At the r2SCAN meta-GGA level, the (11-20) surface of Zr6NiGa2 (P-62m) (ending in 2 Zr over NiGa2) shows a workfunction of 3.46 eV.
Measurements on Ni2Si (Pnma) find a work function of 4.9 eV. According to r2SCAN meta-GGA, the (100) face of dinickel silicide (Ni₂Si) (Pnma, No. 62) (top layer Ni, then Ni and Si) has a workfunction of 4.83 eV.
At the r2SCAN meta-GGA level, the (110) face of CuPdRhS₄ (Imma, No. 74) (top layer Cu, then PdRhS₄) shows a workfunction of 5.01 eV.
At the r2SCAN meta-GGA level, the (111) face of cubic Laves phase HfCo₂ (top layer half a plane of Hf, then 3 Co) shows a workfunction of 3.44 eV.
At the r2SCAN meta-GGA level, the (001) surface of Sr2FeMoO6 (I4/m) (ending in half a plane of Sr2O2 over FeMoO4) shows a workfunction of 2.10 eV.
According to r2SCAN meta-GGA, the (100) face of Pt₂CuAl (P4/mmm, No. 123) (top layer PtCu, then PtAl) has a workfunction of 4.86 eV.
At the r²SCAN+rVV10 level, the (110) face of Cr₄GeTe₈ (F4̄3m, No. 216) (top layer Te (out of CrTe₂), then CrTe (out of CrTe₂) and Cr₂GeTe₄) shows a workfunction of 5.10 eV.
At the r2SCAN meta-GGA level, the (110) face of Fe₁₄GaGe (Cmmm, No. 65) (top layer Fe₃Ga, then 4 Fe) shows a workfunction of 4.22 eV.
According to r2SCAN meta-GGA, the (101̄1) face of ScHf₄N₅ (R3̄m, No. 166) (top layer N, then N, Hf, Hf, N and Sc) has a workfunction of 3.71 eV.
At the r2SCAN meta-GGA level, the (101̄1) face of Mg₄IrPdSi₂ (P6̄m2, No. 187) (top layer Mg, then Mg, MgSi and Ir) shows a workfunction of 3.40 eV.
According to r2SCAN meta-GGA, the (10-12) surface of LaYAg2Sn2 (P3m1) (ending in half a plane of Ag over Sn) has a workfunction of 4.01 eV.
At the r2SCAN meta-GGA level, the (101̄1) face of Ca₂Pd₃Ge (R3̄m, No. 166) (top layer Ca, then Pd₂Ge) shows a workfunction of 1.91 eV.
At the r²SCAN+rVV10 level, the (100) face of Cu₂HgGeTe₃S (Cm, No. 8) (top layer Hg, then Cu₂Ge) shows a workfunction of 4.51 eV.
According to r2SCAN meta-GGA, the (210) face of VCoSi (Pnma, No. 62) (top layer Si, then V) has a workfunction of 4.83 eV.
At the r2SCAN meta-GGA level, the (0001) face of NdCuSi (P6₃/mmc, No. 194) (top layer half a plane of Nd, then CuSi) shows a workfunction of 1.86 eV.
At the r2SCAN meta-GGA level, the (112̄0) face of Zr₃Co₂CuAl₃ (P6̄2m, No. 189) (top layer Al, then 2 Zr) shows a workfunction of 3.78 eV.